First-principles data

compound & space group & method & result & experimental value \\
\hline
CaTi$_{3}$SiN$_{2}$ & P4/nmm & r2SCAN & mass density 3.87 g/cm^3; E$_{compound}$ − E$_{competing}$ phases 52 meV atom⁻¹; cohesive energy per atom 5.70 eV/atom; density of states at the Fermi level 0.57 per eV per atom & - \\
AsPSe$_{3}$ & P2$_{1}$/c & r²SCAN+D4 & ΔE$_{f}$ -0.10 eV/atom & - \\
Fe$_{2}$O$_{3}$ & Pbcn & HSE06 & total magnetic moment per atom 0.00 μB/atom & Fe2O3 (maghemite (γ)): saturation moment per atom = 0.5 μB \\
CrTiO$_{5}$ & Pnma & r2SCAN & total magnetic moment per atom 0.00 μB/atom & - \\